Calculated properties

We ran r2SCAN on an O atom (bonded to 1 In, 2 Ga and 1 Zn; 2.78 Å from the defect) at interstitial H (charge -1; as a hydroxyl; nearest metals Zn at 2.3 Å, Ga at 2.3 Å, In at 2.6 Å, Ga at 2.7 Å and Ga at 3.2 Å) in glassy InGaZnO4 (remark: such values missed their lab check; a learned potential made the glass; it may ionize in a larger cell; metals trap two of the electrons, and in HSE06 such forms are almost never as stable as charge +1; includes a lasting rearrangement of the glass) and found that its ¹⁷O quadrupolar coupling constant C_Q is -1.94 MHz and its asymmetry parameter η of the electric field gradient tensor is 0.65.